Calculations on Ru2As3N (Pm) with DFT-LDA yield a formation energy from the elements of -0.07 eV per atom.